First-principles data

the reaction CCO* → CO* + C* on Ir(100) by optB88-vdW//rev-vdW-DF2 (remark: the same calculation in rev-vdW-DF2 missed its lab check) -> activation energy (Ea) relative to the adsorbed reactant state 0.65 eV
amorphous InGaZnO_x (In/Ga/Zn molar ratio 2/1/3), O atom (bonded to 1 In and 3 Zn; 3.37 Å from the defect) at an O vacancy (charge +2; the missing O was bonded to 1 In, 1 Ga and 2 Zn; nearest metals Zn at 2.1 Å, Zn at 2.3 Å, In at 2.4 Å, Ga at 2.4 Å and Zn at 3.3 Å) by r2SCAN meta-GGA (remark: not checked against measurements; a learned potential made the glass; without the cell's charged background, about 0.2 eV higher per unit of positive charge; with the core hole its sign may differ) -> initial-state oxygen 1s core-electron binding energy minus its mean value in the film without defects -0.36 eV, defect-induced initial-state shift in the O 1s binding energy of the same atom 0.25 eV
stack of HfO2 (monoclinic, (010) orientation) between TiN(001) electrodes with its oxygen content raised by 7.5 atoms/nm², O atom (bonded to 2 Ti at 1.92 to 1.94 Å and 1 Hf at 2.10 Å; bonded to the added Ti; 2.0 Å into the monoclinic HfO2(010) from the electrode's outer plane) at Ti on Hf's site (2.9 Å into the monoclinic HfO2(010) from the electrode's outer plane) in a stack by r2SCAN meta-GGA (remark: one small model of the interface) -> Bader partial charge q of oxygen (ground state) -1.19 e, number of electrons gained by the core-ionized atom in bands within ~1 eV of EF -0.01
AlH(CH3) on Al/Ir-terminated IrAl(110) in the presence of preadsorbed chlorine (7.8 × 10¹⁴ atoms/cm²), 1.02 nm² surface supercell by RPBE//rev-vdW-DF2 (remark: the same calculation in rev-vdW-DF2 missed its lab check on clean surfaces; the layer rearranges into a higher form than its reference, and a lower one may exist; a bond is so stretched that an adsorbate may be little more than its pieces) -> change in E_ads with respect to the pristine surface (positive = less strongly bound) 0.52 eV
monoclinic (P21/c) Hf0.25Zr0.75O2 with Ga on 12.5% of the cation sites and compensating vacancies on 3.12% of the O sites, stress-free, one quasi-random Zr21Hf7Ga4O62 cell by r2SCAN+rVV10 (remark: not checked against measurements) -> direction-averaged optical permittivity 4.66
AlH2(Me-amd) adsorbed on Al-terminated RuAl(100), Me-amd: N,N'-dimethylacetamidinate by RPBE//rev-vdW-DF2 (remark: the same calculation in rev-vdW-DF2 missed its lab check on binding energies) -> Gibbs adsorption energy within the harmonic approximation at 200 °C and 10 Pa 0.25 eV
Cl-modified TiN(100) (N → 3 Cl, 1.4 per nm²), initially bare, recoil ejection of TiCl from the surface, whole TiCl group kicked away from the surface along its normal, ligands shared with neighbours included, 4 Ti-N and 3 Cl-Ti surface bonds, Ti 2.53 Å below the topmost atom, 0.71 nm² slab cell at 0 K by PBEsol on r2SCAN geometries (remark: not checked against measurements) -> energy required to fully detach neutral TiCl without re-optimisation of either fragment 10.68 eV
Ga7AlAs8 (F-43m), Sb on Ga's site, an ordered alloy, on the 4a site with 4 As neighbours at a mean 2.46 Å by HSE06 hybrid DFT -> spectral width of the emission at room temperature (h⁺ capture, initial q = +1) 0.25 eV
AlN:Ga,Lu (4.17 and 4.17 cat%, respectively), layered hexagonal structure with the layers fixed flat, relaxed lattice parameters and positions (zero stress), one Al44Ga2Lu2N48 SQS, no configurational averaging by r2SCAN+rVV10 (remark: not checked against measurements) -> cell length a 3.317 angstrom, cell length c 4.191 angstrom
cubic InP (No. 216), P on the In site neighboring Mg incorporated on the In sublattice, ground-state configuration in each charge state by HSE06 hybrid DFT -> charge-state transition level (0/-) referenced to the VBM 1.29 eV, ∂(ε(0/-1) − E_VBM)/∂P -5 meV/GPa, d[EC − ε(0/-1)]/dP 93 meV/GPa
ZnO(0001) (wurtzite, hydroxylated, 5.6 bridging OH/nm²), surface Zn atom (bonded to 4 O; 1.3 Å below the adsorbate-free surface's top heavy atom; one of 2 alike) beside reacted iPrOH (split into C3H7O (on Zn) and H (on O)), adsorption density 0.92 nm⁻² by PBEsol ΔSCF on r2SCAN+rVV10 geometries (remark: the slab has an unscreened polarization field; the slab's own field lowers the top's lines by roughly 0.2 eV against the substrate's; other products may be lower) -> binding energy offset of the zinc 2p3/2 photoemission peak from the substrate's own peak 0.56 eV
Si–N bond cleavage by F⁻ in the silicon nitride cluster model Si(NH2)3-NH2 in aqueous solution, associative pathway, 2 additional explicit waters, etchant concentration 1 mol/L by DLPNO-CCSD(T)/CBS//B3LYP-D4 plus ωB97M-V/SMD solvation (remark: this method missed its lab check; the change with temperature is unreliable; ωB97M-V's Si-N barriers are far below those from measured etch rates) -> decadic logarithm of the Eyring–Polanyi rate per bond in s⁻¹ at 80 °C with etchant at 1 mol dm⁻³ 1.2
amorphous ternary oxide containing gallium and zinc in a mole ratio of 5 to 1, O atom (bonded to 3 Ga; 3.14 Å from the defect) at an O vacancy (charge +2; the missing O was bonded to 3 Ga; nearest metals Ga at 1.8 Å, Ga at 1.9 Å, Ga at 2.6 Å, Ga at 3.2 Å and Ga at 3.3 Å) by HSE06 on r2SCAN geometries (remark: such values missed their lab check; a learned potential made the glass; includes a lasting rearrangement of the glass) -> electric quadrupole coupling constant C_Q of the O-17 nucleus 6.00 MHz
the aqueous cleavage of the Ta-O bond of TaO(OH)2-OTaO(OH)2 (a cluster model of Ta2O5) by H3PO4, 6 further explicit waters, etchant at 1 mol/L, a path on which the metal first binds the new group by r2SCAN-D4/SMD//B3LYP-D4 (remark: this method missed its lab check; the metal has fewer neighbors than in many solids, so may react far more easily than its film; the metal may hold too few waters; ωB97M-V's barriers on metals are below measured ones; forms with a further bridge, which can be much lower, were left out) -> activation free energy at 25 °C (largest rise from the reactants or any earlier minimum) 64.5 kJ mol⁻¹, decadic logarithm of the Eyring–Polanyi rate per bond in s⁻¹ at 25 °C with etchant at 1 mol dm⁻³ 1.5
TS1 in water for F⁻ breaking the Si-N bond of the silicon nitride model cluster Si(NH2)2(OH)-NHSiH3, no further explicit waters, etchant at 1 mol/L, associative path; at this point: Si-F forms by B3LYP-D4/C-PCM -> length of the Si–N bond to the leaving group 1.740 angstrom, abs(ν_imag) 170 cm⁻¹, incipient Si–F bond length 2.320 angstrom, ∠(incoming group···central atom–leaving group) 80 °
zinc blende SiC, Co incorporated on the Si sublattice, 3C polytype, charge 0, spin 1/2, about Cs symmetry, nucleus: Si with 4 C at 1.88 to 1.90 Å, 3.08 Å from the atom with the most spin, mean of 2 alike, the lower in isotropic coupling's size of 2 such by r2SCAN on HSE06 geometries (remark: the isotropic part lacks core polarization) -> isotropic HFCC of ²⁹Si -5.86 MHz, axial component b of the ²⁹Si hyperfine tensor (A∥ = a + 2b) -0.48 MHz
amorphous InGaZnO_x (In/Ga/Zn molar ratio 3/1/1), In atom (neighbours O at 2.02, 2.05, 2.07 and 2.16 Å; nearest metal Zn at 2.84 Å; 2.59 Å from the defect) at an O vacancy (charge +2; the missing O was bonded to 3 In and 1 Zn; nearest metals In at 2.5 Å, In at 2.6 Å, Zn at 2.7 Å, In at 2.9 Å and In at 3.4 Å) by r2SCAN meta-GGA (remark: such values missed their lab check, which had only other elements; a learned potential made the glass; the sign means little, as η is near 1) -> C_Q(¹¹⁵In) -247 MHz, η (EFG) 0.94
W (No. 223), vacancy-assisted Ta migration, replacing tungsten, with a tungsten-site vacancy as its partner by PBEsol on r2SCAN geometries (remark: not checked against measurements) -> diffusion barrier along [100] 3.05 eV, upper bound on the migration barrier for three-dimensional diffusion 3.16 eV, peak energy of the highest impurity–vacancy exchange step, measured from the most strongly bound impurity–vacancy pair 1.06 eV, binding energy of the solute–vacancy pair (positive values mean binding) 0.11 eV
second transition state in the aqueous cleavage of the Si-H bond of Si(OSiH3)2(SiH3)-H (a cluster model of silicon's native oxide) by water (helped by NH3), 3 further explicit waters, etchant at 1 mol/L, associative path; at this point: Si-H breaks and H transfer by B3LYP-D4/C-PCM -> length of the Si–H bond to the leaving group 1.988 angstrom, abs(ν_imag) 1120 cm⁻¹
ordered Ga0.125Al0.875N (No. 8), Ir incorporated on the Al sublattice, atomically ordered alloy, substitution at the 4b Wyckoff site, 4 neighbouring N atoms, average site–N distance 1.89 Å by r2SCAN with HSE06 band edges -> upper limit of the stable charge-state range 2 e
Pt2Al3 (No. 164), isolated [10-10] nanowire with a diameter of 0.75 nm, made, modeled as a periodic Al12Pt8 cell of 20 atoms by PBEsol on rescaled r2SCAN geometries (remark: partly reconstructed from the ideal cut; a lower structure may have been missed) -> N(EF) (with broadening, EF within the gap) 0.222 states/(eV atom)
amorphous phase of Al2SiO5, reaction Al-O + HCl → Al-Cl + H-O of one molecule with one Al-O bond, attack at the Al of one AlO4 unit, on a typical 1.75 Å bond whose leaving O is linked to 1 Si and 2 Al at 116° and 150° to it by transition-state theory on r2SCAN+rVV10 (remark: not checked against measurements; a learned potential made the glass; may be several orders of magnitude too high; the search is unsure in glasses with a metal; the attacked bond doesn't fully break; a higher saddle may lie on the way; no tunnelling or back reaction) -> common logarithm of the rate constant in s⁻¹ at T = 25 °C, given a molecule neighboring the bond 4.7, log10(r/s⁻¹) for the per-bond rate r at 25 °C and an equilibrium gas pressure of 1 bar -65.4
cubic Y2O3, Al incorporated on the Y sublattice, 6-fold O-coordinated Y site, mean distance 2.28 Å, total magnetic moment 0 μB for q = 0 and 1 μB for q = -1 by HISS (remark: such barriers missed their lab check, and real ones can be far lower) -> classical barrier for electron capture at charge state 0 (configuration-coordinate diagram) 0.15 eV
mono-H-terminated Ge(110), one H per top-layer Ge, etch step (*Ge)(*GeH)GeBr2 + Br2(g) → (*GeH)GeBr3 + *GeBr (Br2 breaking the Ge-Ge back bond; once the site has reacted with 1 HBr), surface unit cell of 1.36 nm² by HSE06-D3(BJ)//r2SCAN+rVV10 (remark: not checked against measurements) -> pre-reaction adsorption energy, negative for a bound state -0.49 eV, reaction energy with the separated reactants as the zero of energy -2.94 eV
clean α-Al2O3(0001) surface, P atom (bonded to 3 Cl, and to Al of the surface) of intact adsorbed PCl3, adsorption density 0.73 nm⁻² by r2SCAN ΔSCF on r2SCAN+rVV10 geometries (remark: not checked against measurements; at best metastable, as a reacted form is lower; less sure, as electrons probably drifted into a level that the hole pulls down) -> P 2p3/2 chemical shift referenced to the phosphorus atom bonded to 3 Cl in the free PCl3 molecule -0.40 eV, final-state component ΔE_final of the P 2p3/2 shift from P bonded to 3 Cl in PCl3 gas -1.37 eV
clean Mo(110), F atom (bonded to C, and to Mo of the surface; one of 2 alike) of intact adsorbed CF3, adsorption density 0.89 nm⁻² by r2SCAN+rVV10 -> bond distance R(F–C) 1.44 angstrom, bond length between adsorbate F and surface Mo 2.36 angstrom, z coordinate relative to the highest non-hydrogen atom of the slab without adsorbate 2.3 angstrom
cubic SrTiO3 (No. 221), Ag interstitial by DD-RSH-CAM (remark: a further charge may be stable; a lower state may be missing; this method missed its lab check) -> upper limit of the stable charge-state range 3 e, lower end of the stable charge-state range 0.00 e
AlH(CH3)2* → AlH(CH3)* + CH3* over Al-terminated θ-phase CuAl2(001), hfac precoverage 2.2 nm⁻², 1.83 nm² cell, hfac: hexafluoroacetylacetonate by rev-vdW-DF2 (remark: counts from the reactant's rearranged layer; the search may have missed a lower arrangement of the layer) -> dTS(Al-C), breaking bond 2.74 angstrom, ν_imag of the transition state (magnitude, slab frozen) 37 cm⁻¹, ZPE correction to Ea,fwd 0.00 eV
α-cristobalite SiO2(101) surface with 4.9 single silanol groups/nm², reaction O-AlEt2* + H2 → O-AlHEt* + C2H6 (co-reactant's ligand exchange; following O-H* + AlEt3 → O-AlEt2* + C2H6; the grafted Al is bonded to one O and one OH of the surface), 1.63 nm² surface cell by transition-state theory on HSE06-D3(BJ)//r2SCAN+rVV10 with a CCSD(T) cluster correction (remark: r2SCAN+rVV10 missed its lab check on barriers) -> log10 of the barrier-crossing rate in s⁻¹ per vacant site from the gas phase at 100 °C and 1 Torr -19.4, log10 of the barrier-crossing rate in s⁻¹ per vacant site from the gas phase at 200 °C and 1 Torr -14.2, log10 of the barrier-crossing rate in s⁻¹ per vacant site from the gas phase at 300 °C and 1 Torr -10.8, log10 of the barrier-crossing rate in s⁻¹ per vacant site from the gas phase at 400 °C and 1 Torr -8.5
monoclinic HfO2, Sn incorporated on the Hf sublattice neighboring Sc incorporated on the Hf sublattice, charge 0, spin 1/2, about C1 symmetry, nucleus: O with 3 Hf at 2.03 to 2.16 Å, 2.78 Å from the atom with the most spin by r2SCAN on HSE06 geometries (remark: in a test radical the isotropic part was over 25% off the all-electron value) -> ¹⁷O hyperfine coupling (Axx + Ayy + Azz)/3 -10.7 MHz, axial component of the ¹⁷O hyperfine tensor, (A∥ − A_iso)/2 -10.9 MHz
gas-phase dissociative electron attachment e⁻ + MgPhCl → MgCl⁻ + Ph by PBE0-D3(BJ)//ωB97X-D3(BJ) (remark: not checked against measurements) -> thermochemical threshold at 0 K 1.40 eV
amorphous phase of La2Si2O7, reaction Si-O + H2S → Si-SH + H-O of one molecule with one Si-O bond, at one 1.61 Å bond between the attacked Si (bonded to 4 O) and the leaving O (bonded to 1 Si and 2 La, at 99° and 109° to the bond), selected for its low transition state by rev-vdW-DF2 on r2SCAN+rVV10 geometries (remark: the same calculation in r2SCAN+rVV10 missed its lab check on reaction energies; a learned potential made the glass; other bonds change too; the search is unsure in glasses with a metal; the attacked bond doesn't fully break) -> reaction energy ΔE referenced to the isolated molecule and the bare glass, negative if favorable 0.82 eV